Calculated properties

## AP-stacked bilayer CdBr<sub>2</sub> along the sliding path from AbC AcB to AbC BaC, stacking order: bottom → top, anions: uppercase
LDA results
remark: not checked against measurements
single-layer 2D elastic constant C<sub>11</sub>: 32.0 N/m
single-layer 2D elastic constant C<sub>12</sub>: 10.0 N/m